Computed values

compound; symmetry; system; functional; remark; substitution energy [eV]
ZnFe2HfO6; R3; N substituting for O (site 2 of 2), 1 in 24; RPBE; doubtful: it includes the strain energy of another functional's geometry; 3.70